Compound & Case & Method & Remark & Computed mean energy of the minority-spin Ge s level in the gap (above the valence band edge) [eV] & Computed bottom of the minority-spin Ge s level in the gap (above the valence band edge) [eV] & Computed top of the minority-spin Ge s level in the gap (above the valence band edge) [eV] & Filling of the minority-spin Ge s level in the gap [%] & Share on Ge of the minority-spin Ge s level in the gap [%] \\
\hline
crystalline InAlP$_{2}$ (P-4m2) with 6.8×10²⁰ cm⁻³ of Ge impurities at 6.25% Al-site occupancy & ordered alloy, periodically repeated neutral dopants, lattice constants fixed at the undoped r2SCAN values, no SOC & LAK on r2SCAN geometries & not checked against measurements & 2.22 & 2.08 & 2.32 & 0.0 & 28 \\